First-principles data

compound & system & method & remark & result \\
\hline
bare Mo(110) & reaction Mo(PhEt)2 → Mo(PhEt)* + PhEt* (Mo(PhEt)2 = bis(ethylbenzene)molybdenum) at a full inhibitor layer of acetylacetone (enol) (bound by Hacac → C5H7O2* + ½ H2; 3.3 per nm²), less one molecule per cell,, 1.54 nm² cell, gas at 10 Pa & transition-state theory on r2SCAN+rVV10 & not checked against measurements; from a constrained structure, not a true saddle; the top may be a constrained point on the way into the layer; with estimated vibrations & log10 of the forward prefactor in s⁻¹ at 250 °C, with the adsorbed state as the initial state 12.5; log10[k(250 °C)/s⁻¹] for the adsorbed precursor state reacting -16.9 \\
clean W(110) surface & reaction [C4H9N]H* + Hf(NMe2)4 → [C4H9N]Hf(NMe2)3* + HNMe2 (Hf(NMe2)4 = tetrakis(dimethylamido)hafnium) at a full inhibitor layer of butylamine (bound by BuNH2 → C4H10N* + ½ H2; 6.1 per nm²), less one molecule per cell,, 10 Pa gas pressure, 1.48 nm² cell & transition-state theory on r2SCAN+rVV10 & not checked against measurements; from a constrained structure, not a true saddle; with estimated vibrations & log10 of the forward prefactor in s⁻¹ at 250 °C, with the adsorbed state as the initial state 8.5; log10[k(250 °C)/s⁻¹] for the adsorbed precursor state reacting -56.7 \\
a-Al$_2$O$_3$ slab with 7.2 surface OH per nm² & reaction MoCl5 → MoCl4* + Cl* at a full inhibitor layer of pivalic acid (bound by tBuCOOH + OH* → C5H9O2* + H2O; 3.6 per nm²), 10 Pa gas pressure, 1.11 nm² cell & transition-state theory on r2SCAN+rVV10 & not checked against measurements; from a constrained structure, not a true saddle; one patch of a glass that a learned potential made; the slab has a lower form; with estimated vibrations & log10 of the forward prefactor in s⁻¹ at 400 °C, with the adsorbed state as the initial state 10.3; log10[k(400 °C)/s⁻¹] for the adsorbed precursor state reacting -15.9 \\
clean Cu(111) surface & reaction [C11H19O2]* + Hf(NMe2)4 → NMe2* + [C11H19O2]Hf(NMe2)3* (Hf(NMe2)4 = tetrakis(dimethylamido)hafnium) at a full inhibitor layer of 2,2,6,6-tetramethyl-3,5-heptanedione (enol) (bound by Hthd → C11H19O2* + ½ H2; 1.3 per nm²), 10 Pa gas pressure, 1.48 nm² cell & transition-state theory on r2SCAN+rVV10 & not checked against measurements; an unconfirmed saddle; with estimated vibrations & log10 of the forward prefactor in s⁻¹ at 250 °C, with the adsorbed state as the initial state 9.9; log10[k(250 °C)/s⁻¹] for the adsorbed precursor state reacting 12.0; log10(r$_{fwd}$ / s⁻¹) per site at 250 °C, reverse reaction neglected 4.1 \\
native copper oxide modeled as Cu$_2$O(100) with 5.6 bridging OH nm⁻² & reaction Ru(dmpd)2 → C14H21Ru* + H* (by C-H scission; Ru(dmpd)2 = bis(2,4-dimethylpentadienyl)ruthenium), 10 Pa gas pressure, 1.43 nm² cell & transition-state theory on r2SCAN+rVV10 & this method missed its lab check on sticking probabilities; with estimated vibrations & log10 of the forward prefactor in s⁻¹ at 250 °C, with the adsorbed state as the initial state 13.2; log10[k(250 °C)/s⁻¹] for the adsorbed precursor state reacting 0.2 \\
a-HfO$_2$ slab with 6.7 surface OH per nm² & reaction O-H* + HfCp2Me2 → O-Hf(C5H5)2Me* + CH4 (HfCp2Me2 = bis(cyclopentadienyl)dimethylhafnium) at a full inhibitor layer of acetylacetone (enol) (bound by Hacac + OH* → C5H7O2* + H2O; 3.3 per nm²), less one molecule per cell,, 10 Pa gas pressure, 1.19 nm² cell & transition-state theory on r2SCAN+rVV10 & not checked against measurements; a higher saddle may lie on the way; a spectator ligand has slipped on or left its metal; an unconfirmed saddle; one patch of a glass that a learned potential made; with estimated vibrations & log10 of the forward prefactor in s⁻¹ at 250 °C, with the adsorbed state as the initial state 11.3; log10[k(250 °C)/s⁻¹] for the adsorbed precursor state reacting -11.8 \\
a-SiO$_2$ slab with 4.1 surface OH per nm² & reaction O-H* + Mo(NtBu)2(NMe2)2 → O-Mo(NtBu)2(NMe2)* + HNMe2 (Mo(NtBu)2(NMe2)2 = bis(tert-butylimido)bis(dimethylamido)molybdenum) at a full inhibitor layer of trimethoxy(propyl)silane (bound by Si(nPr)(OMe)3 + H* → SiC5H13O2* + CH4O; 2.8 per nm²), 10 Pa gas pressure, 1.45 nm² cell & transition-state theory on r2SCAN+rVV10 & not checked against measurements; from a constrained structure, not a true saddle; one patch of a glass that a learned potential made; the slab has a lower form; with estimated vibrations & log10 of the forward prefactor in s⁻¹ at 250 °C, with the adsorbed state as the initial state 7.8; log10[k(250 °C)/s⁻¹] for the adsorbed precursor state reacting -39.2 \\
bare Co(0001) & reaction [C2H3O2]* + Hf(NMe2)4 → NMe2* + [C2H3O2]Hf(NMe2)3* (Hf(NMe2)4 = tetrakis(dimethylamido)hafnium) at a full inhibitor layer of acetic acid (bound by AcOH → C2H3O2* + ½ H2; 6.8 per nm²), 1.47 nm² cell, gas at 10 Pa & transition-state theory on r2SCAN+rVV10 & not checked against measurements; from a constrained structure, not a true saddle; with estimated vibrations & log10 of the forward prefactor in s⁻¹ at 250 °C, with the adsorbed state as the initial state 9.9; log10[k(250 °C)/s⁻¹] for the adsorbed precursor state reacting -18.0 \\
a-TiO$_2$ slab with 4.1 surface OH per nm² & reaction Ru(tmm)(CO)3 → Ru(tmm)(CO)2* + CO (Ru(tmm)(CO)3 = tricarbonyl(trimethylenemethane)ruthenium) at a full inhibitor layer of acetylacetone (enol) (bound by Hacac + OH* → C5H7O2* + H2O; 2.0 per nm²), 10 Pa gas pressure, 1.46 nm² cell & transition-state theory on r2SCAN+rVV10 & not checked against measurements; an unconfirmed saddle; one patch of a glass that a learned potential made; with estimated vibrations & log10 of the forward prefactor in s⁻¹ at 250 °C, with the adsorbed state as the initial state 12.7; log10[k(250 °C)/s⁻¹] for the adsorbed precursor state reacting -7.3 \\
bare TiN(100) & reaction RuCp2 → C10H9Ru* + H* (by C-H scission, with the H going to the surface's N; RuCp2 = bis(cyclopentadienyl)ruthenium) at a full inhibitor layer of aniline (bound by aniline → C6H6N* + ½ H2; 4.5 per nm²), 1.78 nm² cell, gas at 10 Pa & transition-state theory on r2SCAN+rVV10 & not checked against measurements; from a constrained structure, not a true saddle; its electronic state is in doubt; with estimated vibrations & log10 of the forward prefactor in s⁻¹ at 250 °C, with the adsorbed state as the initial state 12.8; log10[k(250 °C)/s⁻¹] for the adsorbed precursor state reacting -32.1 \\
clean Ru(0001) surface & reaction Ru(dmbd)(CO)3 → Ru(dmbd)(CO)2* + CO* (Ru(dmbd)(CO)3 = tricarbonyl(2,3-dimethylbutadiene)ruthenium) at a full inhibitor layer of (dimethylamino)trimethylsilane (bound by SiMe3(NMe2) → SiC5H14N* + ½ H2; 1.9 per nm²), 10 Pa gas pressure, 1.57 nm² cell & transition-state theory on r2SCAN+rVV10 & not checked against measurements; from a constrained structure, not a true saddle; the inhibitors move aside, over an unknown barrier; the rate leaves out the wait in a deeper state, so may be far too fast; the top may be a constrained point on the way into the layer; with estimated vibrations & log10 of the forward prefactor in s⁻¹ at 250 °C, with the adsorbed state as the initial state 12.1; log10[k(250 °C)/s⁻¹] for the adsorbed precursor state reacting -0.2 \\
bare TiC(100) slab & reaction MoO2Cl2 → MoOCl2* + O*, 10 Pa gas pressure, 1.21 nm² cell & transition-state theory on r2SCAN+rVV10 & this method missed its lab check on sticking probabilities; a higher saddle may lie on the way; with estimated vibrations & log10 of the forward prefactor in s⁻¹ at 250 °C, with the adsorbed state as the initial state 13.8; log10[k(250 °C)/s⁻¹] for the adsorbed precursor state reacting -4.1 \\
amorphous Si3N4 with 4.3 NH2 and 4.3 NH per nm² & reaction N-H* + MoO2Cl2 → N-MoO2Cl* + HCl at a full inhibitor layer of pivalic acid (bound by tBuCOOH + NH2* → C5H9O2* + NH3; 3.4 per nm²), 1.16 nm² cell, gas at 10 Pa & transition-state theory on r2SCAN+rVV10 & not checked against measurements; from a constrained structure, not a true saddle; its edge-sharing tetrahedra may be unusually reactive; one patch of a glass that a learned potential made; the slab has a lower form; with estimated vibrations & log10 of the forward prefactor in s⁻¹ at 400 °C, with the adsorbed state as the initial state 12.4; log10[k(400 °C)/s⁻¹] for the adsorbed precursor state reacting -12.3 \\
Si(100)-(2×1), with one H on each dimer atom & reaction Si-H* + Hf(NMe2)4 → Si-Hf(NMe2)3* + HNMe2 (Hf(NMe2)4 = tetrakis(dimethylamido)hafnium) at a full inhibitor layer of butylphosphonic acid (bound by BuPO3H2 + H* → PC4H10O3* + H2; 5.1 per nm²), less one molecule per cell,, 1.18 nm² cell, gas at 10 Pa & transition-state theory on r2SCAN+rVV10 & not checked against measurements; a structure isn't fully relaxed; a surface atom is drawn up, over an unknown barrier; from a constrained structure, not a true saddle; its electronic state is in doubt; other bonds change too; with estimated vibrations & log10 of the forward prefactor in s⁻¹ at 250 °C, with the adsorbed state as the initial state 9.2; log10[k(250 °C)/s⁻¹] for the adsorbed precursor state reacting -59.8 \\
amorphous Si2N2O with 1.7 NH2, 3.4 OH and 3.4 NH per nm² & reaction N-H* + MoCl5 → N-MoCl4* + HCl at a full inhibitor layer of (dimethylamino)trimethylsilane (bound by SiMe3(NMe2) + H* → SiC3H9* + C2H7N; 2.5 per nm²), less one molecule per cell,, 1.18 nm² cell, gas at 10 Pa & transition-state theory on r2SCAN+rVV10 & not checked against measurements; its edge-sharing tetrahedra may be unusually reactive; one patch of a glass that a learned potential made; the slab has a lower form; with estimated vibrations & log10 of the forward prefactor in s⁻¹ at 400 °C, with the adsorbed state as the initial state 11.0; log10[k(400 °C)/s⁻¹] for the adsorbed precursor state reacting 4.4 \\
native oxide of molybdenum, modeled as amorphous MoO$_3$ with 4.1 OH per nm² & reaction MoCl5 → MoCl4* + Cl* at a full inhibitor layer of 3-hexyne (bound by hexyne + H* → C6H11*; 2.7 per nm²), less one molecule per cell,, 10 Pa gas pressure, 1.46 nm² cell & transition-state theory on r2SCAN+rVV10 & not checked against measurements; one patch of a glass that a learned potential made; the top may be a constrained point on the way into the layer; with estimated vibrations & log10 of the forward prefactor in s⁻¹ at 400 °C, with the adsorbed state as the initial state 13.2; log10[k(400 °C)/s⁻¹] for the adsorbed precursor state reacting 10.3 \\
a-WO$_3$ with 4.1 OH/nm² (W native oxide model) & reaction butanal → butanal* (bound by its C and its O), 10 Pa gas pressure, 1.46 nm² cell & transition-state theory on r2SCAN+rVV10 & this method missed its lab check on sticking probabilities; a higher saddle may lie on the way; an unconfirmed saddle; from a constrained structure, not a true saddle; one patch of a glass that a learned potential made; with estimated vibrations & log10 of the forward prefactor in s⁻¹ at 250 °C, with the adsorbed state as the initial state 11.4; log10[k(250 °C)/s⁻¹] for the adsorbed precursor state reacting 2.3 \\